First-principles data

With r²SCAN+rVV10, we obtain for C8H16CaO9P2 [C2/c] an electric field gradient V_zz at Ca of -1.57 ×10²¹ V/m², an asymmetry parameter of the electric field gradient at Ca of 0.25, a magnitude of the Ca quadrupole coupling constant of 1.54 MHz, a highest ν_NQR(Ca) of 0.329 MHz, an electric field gradient V_zz at P of 3.76 ×10²¹ V/m² and an asymmetry parameter of the electric field gradient at P of 0.31.